Q: What does PBEsol ΔSCF on r2SCAN geometries give for the complex formed by a substitutional S impurity at the As site and a substitutional Zn impurity at the Ga site in zinc-blende GaAs (charge 0, atom: As with 1 Zn at 2.43 Å and 3 Ga at 2.43 to 2.44 Å, 2.4 Å from the defect) (remark: such values missed their lab check; one k-point can split like atoms by about 0.3 eV)?
A: The core-level As 3d binding-energy shift (relative to the perfect crystal) is -0.23 eV.